Formula, System, Method, Remark, Stable charge with the Fermi level at the VBM of Si [e], Stable charge with the Fermi level at the CBM of Si [e]
vacancy on the Si site with added H near the Si4O5N2/Si(001) interface, "depth in Si = 1.0 Å, relative to interface 1", HSE06, one site in one model; shallow levels aren't counted; the passivant doesn't stay bonded at the defect; the defect moves or rebonds away from this site, 1, -1